Formula & Case & Functional & Rh-O distance (reacting bond in the first reactant) [Å] & Rh-O Mayer bond order (reacting bond in the first reactant) & Hirshfeld charge on the Rh in the first reactant [e] & H-N distance (reacting bond in the second reactant) [Å] & H-N Mayer bond order (reacting bond in the second reactant) \\
\hline
the gas-phase protolysis Rh(hfac)(CO)2 + (CH3)2NNH2 → Rh(CH3N(CH3)NH)(CO)2 + Hhfac & Hhfac: hexafluoroacetylacetone (enol), hfac: hexafluoroacetylacetonate & ωB97X-D3(BJ) & 2.05 & 0.74 & 0.25 & 1.01 & 0.99 \\